Computed values

Crystal	System	Method	Remark	Standard redox potential (vs. SHE) [V]
aqueous half-reaction [MoO3Cl2(H2O)]²⁻ + H⁺ + e⁻ ⇌ [MoOCl2(OH)3]²⁻	-	ωB97M-V/C-PCM//B3LYP-D4 with no outer waters	the same calculation in ωB97M-V/SMD missed its lab check	0.20
aqueous reduction [Cu(C7H4O3)(H2O)4] + e⁻ → [Cu(C7H5O3)(OH)]⁻ + 3 H2O	ligand, in any protonation state: salicylate	PBE0-D3(BJ)/SMD//B3LYP-D4 with no outer waters and a literature proton hydration energy	the same calculation in ωB97M-V/SMD missed its lab check; the method's mean absolute error on like measurements is 0.38 V	0.18
reduction of aqueous [WO2F(OH)(H2O)2] by one electron and one H⁺ to give [WOF(OH)2(H2O)2]	-	ωB97M-V/SMD//B3LYP-D4 with 12 explicit outer waters	the method's mean absolute error on like measurements is 0.19 V	-0.26
aqueous one-electron couple [WOF5]⁻ + e⁻ ⇌ [WOF5]²⁻	-	PBE0-D3(BJ)/SMD//B3LYP-D4 with 12 explicit outer waters	the method's mean absolute error on like measurements is 0.19 V	-0.15